formula  case  method  remark  shortest bond from adsorbate C to surface Ti [Å]
aniline adsorbed on TiN(111), with a full layer of O in the places of the next N  1.08 intact molecules per nm²  vdW-DF2  an idealized termination; a bond of the surface opens  2.48